Computed values

| crystal | space group | case | method | remark | result |
|---|---|---|---|---|---|
| rhombohedral lanthanum aluminate | - | ruthenium on the lanthanum site, with the pure elements as reservoirs | r2SCAN with HSE06 band edges | not checked against measurements | defect formation energy with E_F halfway between the VBM and CBM 10.12 eV; most stable charge state with the Fermi level at midgap 0.00 e |
| amorphous Ga-Zn-O with Ga:Zn = 1:5 | - | O atom (neighbours Zn at 1.93 Å (which has 4 O), Zn at 1.96 Å (4 O), Zn at 2.06 Å (5 O), Zn at 2.07 Å (5 O)), defect-free, quenched sample 2, 1 eV broadening, energy scale calibrated to ZnO's measured peak | r2SCAN with half a core hole | not checked against measurements; a learned potential made the glass | cross section at the 1st of 3 maxima in the O K-edge NEXAFS spectrum 0.81 Mb; O K-edge absorption cross section at the 2nd of 3 peaks 0.97 Mb; oxygen K-edge X-ray absorption cross section at peak 3 of 3 0.87 Mb |
| melt-quenched amorphous InGaZnO4 (quench rate 3 K/ps) | - | metal atom (of those within 4 Å) whose 1s level changes most at an O vacancy (charge +2) | LAK ΔSCF on r2SCAN geometries | not checked against measurements; a learned potential made the glass; without the cell's charged background, about 0.2 eV higher per unit of positive charge; some sites aren't minima in HSE06; most sites include a lasting rearrangement of the glass | ΔE_B(Ga 2p) relative to the Ga average in the defect-free film (mean of 11 sites where the atom is Ga) 0.54 eV; minimum Ga 2p core-level shift (CLS) across 11 Ga sites, referenced to the mean Ga binding energy in the defect-free film -0.44 eV; Ga 2p BE shift vs. the defect-free film's Ga mean (highest of 11 sites occupied by Ga) 1.53 eV; site-averaged Ga 2p CLS in 3-fold oxygen coordination (4 sites, site BE minus mean Ga BE in the defect-free film) 1.08 eV; site-averaged Ga 2p CLS in 4-fold oxygen coordination (5 sites, site BE minus mean Ga BE in the defect-free film) 0.12 eV |
| AlN in the flat-layer P6_3/mmc-type hexagonal structure (planarity imposed), with Ca on 16.7% and Ti on 16.7% of cation sites | - | clamped to the wurtzite phase's (0001) plane at +2% biaxial strain, one quasi-random Al32Ca8Ti8N48 cell | GGA-PBEsol | not checked against measurements | total energy relative to the wurtzite-structure film 172.5 meV per formula unit |
| zincblende zinc sulfide | - | pair made of an interstitial hydrogen atom and aluminum on the zinc site, charge 0, C3v symmetry, local vibrational mode: the 3rd highest of 5, 2-fold degenerate | HSE06 at r2SCAN's lattice | - | harmonic frequency calculated in the 64-atom host supercell with one k-point 429 cm⁻¹ |
| α-cristobalite SiO2(101) with 4.9 single silanols per nm² | - | band of the O-H stretch of hydrogen-bonded OH bonded to Si (the higher in wavenumber of 2 such; one mode per cell) at the reacting site after the step O-H* + SiMe3(OEt) → O-SiMe2(OEt)* + CH4, 1.6 nm² cell | r2SCAN+rVV10 | such values missed their lab check in r2SCAN+rVV10; the product may have lower forms; rough for a hydrogen-bonded group | anharmonic frequency (Morse estimate) 3330 cm⁻¹ |
| 4H-SiC(000-1) with one H per top C atom, after an uptake of 2.0 H nm⁻² | - | removal of one surface atom as SiH(g), 0.98 nm² cell | RPBE//r2SCAN+rVV10 | not checked against measurements; a rebuilt layer, which a real surface needn't reach; an upper bound; on the hexagonally stacked one of this polytype's two terraces | ΔE_rem (minimum over sites found, any ligands supplied by the surface) 8.42 eV |
| O3(ads) → O2(ads) + O(ads) on Ir(211) at an O precoverage of 9.1 nm⁻² | - | 1.09 nm² cell | harmonic transition-state theory on r2SCAN+rVV10//rev-vdW-DF2 | the same calculation in rev-vdW-DF2 missed its lab check on clean surfaces' barriers; the layer has a lower arrangement that the search missed; the layer rearranges into a higher form than its reference, and a lower one may exist; the search may have missed a lower arrangement of the layer; any barrier to entering the layer is left out; no saddle, as the path falls straight to the products | decadic logarithm of the reactive sticking coefficient at 300 °C in the absence of blocking by the layer 0.0 |
| amorphous In-Ga-O with In:Ga = 1:2 | - | In atom (bonded to 6 O; to 5 O without the defect; 3.21 Å from the defect) at an O vacancy (charge 0; the missing O was bonded to 3 Ga; nearest metals Ga at 1.4 Å, Ga at 1.6 Å, Ga at 2.3 Å, In at 3.2 Å and In at 3.7 Å) | r²SCAN | not checked against measurements; a learned potential made the glass; includes a lasting rearrangement of the glass; with the core hole its sign may differ | ΔE_B(In 1s, initial state) with respect to the pristine-film In average -0.03 eV; defect-induced initial-state shift in the In 1s binding energy of the same atom -0.28 eV |
| bare Mo(110) slab | - | surface Mo atom (bonded to 10 Mo, and to O of the adsorbate; 0.1 Å above the adsorbate-free surface's top heavy atom; one of 2 alike) beside intact adsorbed SO2, coverage 0.89 per nm² | RPBE ΔSCF on r2SCAN+rVV10 geometries | at best metastable, as a reacted form is lower | Mo 3d5/2 binding energy (referenced to the Fermi level, calibrated to one measured line) 227.86 eV; Mo 3d5/2 relative binding energy (substrate line set to zero) -0.03 eV |
| hydroxylated anatase TiO2(001) surface (4.7 terminal OH/nm²) | - | surface O atom (bonded to H and 2 Ti; 1.1 Å below the adsorbate-free surface's top heavy atom) beside the adsorbed product of the step O-H* + TiCl4 → O-TiCl3* + HCl, coverage 0.78 per nm² | r2SCAN on r2SCAN+rVV10 geometries | the real surface's full reconstruction is left out; the product may have lower forms | ground-state partial charge on O from Bader analysis -1.29 e; Bader atomic charge q(O) in the core-hole final state, hole charge counted -0.83 e |
| SiClCH2CHCH2(ads) → SiCH2CHCH2(ads) + Cl(ads) on CoSi2(110) with mixed Co/Si termination | - | - | harmonic transition-state theory on optB88-vdW//rev-vdW-DF2 | the same calculation in rev-vdW-DF2 missed its lab check on barriers; the surface itself rearranges | 200 °C forward rate constant, log10(k/s⁻¹) 4.2; 300 °C forward rate constant, log10(k/s⁻¹) 5.9; 400 °C forward rate constant, log10(k/s⁻¹) 7.1 |
| zinc-blende GaAs | F-43m | interstitial Pt, net spin 1 μB at charge +1 and 0 μB at charge 0 | HSE06 | - | (+/0) donor level above the valence band 0.22 eV; donor ionization energy (+/0) 1.13 eV |
| alpha-AlF3 | R-3c | Rh on Al's site | HSE06 | this charge state isn't settled | shortest Rh–F separation, defect charge -1 2.00 Å; distance of the Rh atom from the lattice site, charge -1 0.00 Å; shortest Rh–F separation, defect charge -2 2.21 Å; distance of the Rh atom from the lattice site, charge -2 0.00 Å |
| clean Al(111) + 10.9 Cl/nm² | - | recoil ejection of AlCl2 from the surface, kick along the outward normal to the group AlCl2 as a whole, which has 2 Al-Cl bonds to the surface and whose Al lies 1.96 Å below the highest atom, 0.83 nm² cell at 0 K, one trajectory after a recoil of 3.154 eV | r2SCAN molecular dynamics | - | potential energy gain after 666.4 fs 2.03 eV |
| clean 2×1-reconstructed Ge(001) surface | - | band of the antisymmetric As-H stretch of AsH2 bonded to Ge (one mode per cell) at the reacting site after the step AsH3(g) → AsH2* + H* (at the two atoms of one dimer (bare Ge and bare Ge)), 2.6 nm² cell | r2SCAN+rVV10 | not checked against measurements; the product may have lower forms | IR intensity per cell with the field normal to the surface 4.4 km/mol |